- SrPd4CuSb2 in R-3m: r²SCAN number of 4d electrons per palladium atom in filled states 9.5, occupied Pd 4d band center relative to the Fermi level -3.12 eV, number of 3d electrons per copper atom in filled states 9.8, occupied Cu 3d band center relative to the Fermi level -2.25 eV, number of 5s electrons per antimony atom in filled states 1.6, occupied Sb 5s band center relative to the Fermi level -10.05 eV
- orthorhombic Gd$_2$Cu$_2$Tl in Cmmm: r²SCAN ħω_p 4.39 eV, Fermi velocity v$_F$ (rms) 4.89 ×10⁵ m/s, product of resistivity and mean free path 13.4 ×10⁻¹⁶ Ω m², ω$_p$,min 3.45 eV, maximum Drude plasma frequency 4.86 eV, resistivity–mean free path product along the best axis 10.9 ×10⁻¹⁶ Ω m²
- orthorhombic NbNi$_2$Ir in Cmcm: r²SCAN Fermi-level DOS projected onto Nb 4d orbitals (per eV per Nb atom) 0.34, Fermi-level DOS projected onto Ni 3d orbitals (per eV per Ni atom) 0.37, Fermi-level DOS projected onto Ir 5d orbitals (per eV per Ir atom) 0.21
- Ba5CaMg6 in Immm: r²SCAN interband part of Im ε(ω) at a photon energy of 3 eV 6.6, interband part of Im ε(ω) at a photon energy of 5 eV 2.1
- tetragonal Pd$_4$Au$_4$Zn in I4/mmm: r²SCAN bare conduction-electron plasma energy E$_p$ 6.29 eV, lowest principal unscreened plasma frequency 5.97 eV, localized surface plasmon resonance quality factor −ε$_1$/ε$_2$ at 633 nm 0.48, solar absorptance α$_s$ (opaque) 35 %, light transmittance τ$_v$ of a 10 nm layer 30 %, width of the photon-energy range with hyperbolic dispersion 0.00 eV
- monoclinic Ba$_5$LaSe$_6$ in C2/m: r2SCAN+rVV10 number of 5p electrons per barium atom in filled states 6.0, occupied Ba 5p band center relative to the Fermi level -14.43 eV, number of 5d electrons per lanthanum atom in filled states 1.9, number of 4f electrons per lanthanum atom in filled states 0.2, occupied La 4f band center relative to the Fermi level -3.26 eV, number of 4p electrons per selenium atom in filled states 5.3
- monoclinic Nb$_2$VC$_2$ in C2/m: r²SCAN E$_{form}$ -0.61 eV per atom
- rhombohedral CaMgBiI in R$\bar{3}$m: r2SCAN+rVV10 number of 6s electrons per bismuth atom in filled states 1.8, Bi 6s-band center vs. VBM (occupied states) -10.39 eV, number of 6p electrons per bismuth atom in filled states 5.0, Bi 6p-band center vs. VBM (occupied states) -1.78 eV, number of 5p electrons per iodine atom in filled states 5.7, I 5p-band center vs. VBM (occupied states) -3.00 eV
- BaAg2Te2 in Pnma: r2SCAN+rVV10 shifted to the HSE06 gap index of refraction for a-polarized light (589 nm) 3.54, b-axis refractive index at 589 nm 3.22, n (E ∥ c, λ = 589 nm) 3.83
- rhombohedral LaSc$_2$Pt$_4$Al in R$\bar{3}$m: r²SCAN E$_{form}$ -1.23 eV per atom
- rhombohedral BaCa$_2$Zn$_2$Ge$_2$ in R$\bar{3}$m: r²SCAN elastic constant C$_{11}$ 82.2 GPa, elastic constant C$_{12}$ 14.0 GPa, elastic constant C$_{13}$ 32.1 GPa, elastic constant C$_{33}$ 44.9 GPa, elastic constant C$_{44}$ 32.8 GPa, elastic constant C$_{14}$ 8.1 GPa
- trigonal Th$_2$AmO$_6$ in P$\bar{3}$m1: r²SCAN volume per atom 14.1 Å³/atom